r2SCAN+rVV10 predicts that the reaction Ca-O + NH3 → Ca-NH2 + H-O of one molecule with one Ca-O bond in amorphous-phase CaMgSi₂O₆ (at one 2.36 Å bond picked as typical, with the attacked Ca bonded to 6 O, and the leaving O to 1 Si, 1 Mg and 1 Ca at angles of 104° and 129° to the bond, with the molecule beside it, before it reacts) (remark: a learned potential made the glass; other bonds change too) has a Bader charge on Ca at the site of attack of 1.66 e, a Bader charge on the leaving O atom of -1.61 e, a net Bader charge on the reacting molecule's N of -1.38 e and a net Bader charge on the transferring H of 0.39 e.